DFT results

- h-BN (P63/mmc), B on N's site next to Mg on B's site, at the measured lattice, charge +2, spin 1/2, about Cs symmetry, nucleus: B with 3 N at 1.43 to 1.54 Å, 2.45 Å from the atom with the most spin: r2SCAN on HSE06 geometries (remark: in a test radical the isotropic part was over 25% off the all-electron value) isotropic ¹¹B hyperfine coupling a 9.37 MHz, axial ¹¹B hyperfine coupling b (A∥ = a + 2b) -1.09 MHz